DFT results

## MnFe4B2P in I4/mcm
r2SCAN results
cell volume per atom: 9.7 Å^3/atom

## Pt2Au3 in R-3m
r2SCAN results
cell volume per atom: 16.6 Å^3/atom

## HfNb2Re in Immm
r2SCAN results
cell volume per atom: 17.8 Å^3/atom

## AgZn2BO4 in I-42m
r2SCAN+rVV10 results
cell volume per atom: 10.3 Å^3/atom